Simulation summary

[PET-OMat-S (machine-learned potential)] Nb8Co (I4/mmm): stiffness matrix element C44 = 22.68 GPa, Poisson's ratio νH in the Hill approximation = 0.412, aggregate compressional wave velocity VP = 5.118 km/s, transverse wave speed cT in a polycrystalline solid = 1.976 km/s, Debye temperature from elastic constants = 257.1 K
[HSE06+D3(BJ)] Br2Ca2FH (#115): stiffness matrix element C44 = 29.22 GPa, Poisson's ratio νH in the Hill approximation = 0.222, aggregate compressional wave velocity VP = 4.093 km/s, transverse wave speed cT in a polycrystalline solid = 2.447 km/s, Debye temperature from elastic constants = 303.3 K
[PET-OMat-S (machine-learned potential)] Ag3Ba2Ge4Li (#115): stiffness matrix element C44 = 24.65 GPa, maximum phonon frequency at Γ (simulation cell) = 302.6 cm⁻¹, Poisson's ratio νH in the Hill approximation = 0.313, aggregate compressional wave velocity VP = 3.543 km/s, transverse wave speed cT in a polycrystalline solid = 1.847 km/s, Debye temperature from elastic constants = 214.1 K
[DFT-PBEsol] WTiO4 (I-4m2): stiffness matrix element C44 = 60.49 GPa, Poisson's ratio νH in the Hill approximation = 0.266
[EAM (force field)] Fe4Ni4Pt5 (#87): stiffness matrix element C44 = 78.80 GPa, Poisson's ratio νH in the Hill approximation = 0.394, aggregate compressional wave velocity VP = 4.110 km/s, transverse wave speed cT in a polycrystalline solid = 1.718 km/s, Debye temperature from elastic constants = 251.2 K
[PET-OMat-S (machine-learned potential)] Ru2Co4Cu (P3m1): stiffness matrix element C44 = 79.49 GPa, Poisson's ratio νH in the Hill approximation = 0.288
[PET-OMat-S (machine-learned potential)] Ni8W (#139): stiffness matrix element C44 = 131.3 GPa, Poisson's ratio νH in the Hill approximation = 0.311, aggregate compressional wave velocity VP = 5.613 km/s, transverse wave speed cT in a polycrystalline solid = 2.942 km/s, Debye temperature from elastic constants = 437.3 K
[MACE-MPA-0 (machine-learned potential)] ordered Hf0.5Zr0.5Ga (#119): stiffness matrix element C44 = 50.45 GPa, Poisson's ratio νH in the Hill approximation = 0.256, aggregate compressional wave velocity VP = 4.572 km/s, transverse wave speed cT in a polycrystalline solid = 2.620 km/s, Debye temperature from elastic constants = 325.1 K